Calculated properties

## rhombohedral ZnInGaO₄ (zinc indium gallium oxide) (R3m, rhombohedral), cobalt on the gallium site, ordered model, q = 0, 2 unpaired e⁻, defect density 1e20 cm⁻³, orientational average
HSE06 (partly with r2SCAN force constants) + T-matrix and Boltzmann transport results
remark: the same calculation in r2SCAN missed its lab check; leaves out scattering by the defect's spin or reorientation; the real, disordered material conducts heat much less well
lattice thermal conductivity at 300 K with a boundary scattering length of 20 nm: 5.78 W m-1 K-1
lattice thermal conductivity at 300 K with a boundary scattering length of 100 nm: 10.5 W m-1 K-1
lattice thermal conductivity at 300 K with a boundary scattering length of 1000 nm: 17.9 W m-1 K-1

## amorphous SiO₂ surface with an OH density of 4.1 nm⁻², reaction [C4H10O2Si]H* + HfCl4 → [C4H10O2Si]HfCl3* + HCl at a full inhibitor layer of butyltrihydroxysilane (bound by Si(nBu)(OH)3 + H* → SiC4H11O2* + H2O; 2.8 per nm²), less one molecule per cell,, 1.45 nm² supercell
r2SCAN+rVV10 results
remark: one patch of a glass that a learned potential made; the slab has a lower form
Bader charge of the reacting O atom at the transition state: -1.50 e
Bader charge of the reacting H atom at the transition state: 0.46 e
Bader charge of the reacting Hf atom at the transition state: 2.55 e
Bader charge of the reacting Cl atom at the transition state: -0.48 e

## monoclinic HfO2 (P21/c), Se on O's site, on the O site with 3 Hf neighbours at a mean 2.08 Å, net spin 0 μB at charge +6 and 1 μB at charge +5, in a metastable form at charge +5
DD-r2SCAN results
remark: it has rearranged away from the named sites; one charge is never the lowest (negative U); an unsure charge correction
E(5+/6+) - E_VBM: 2.22 eV
E_CBM - E(5+/6+): 4.36 eV